Computed values

TASK run on germanium vacancy (V_Ge) near the interface of SiO2 with (001)-oriented Si0.5Ge0.5 biaxially strained to match silicon, 2.1 Å from interface 1 on the Si0.5Ge0.5 side, at a site with 2 Ge and 2 Si nearest neighbours (remark: one site in one model; shallow levels aren't counted; the defect moves or rebonds away from this site; the carrier is trapped on other atoms nearby; its rebonding leaves an atom further out short of a bond) finished: preferred charge state in the p-type limit (Fermi level at the Si0.5Ge0.5 VBM) = -1 e, q (EF at Si0.5Ge0.5 CBM) = -2 e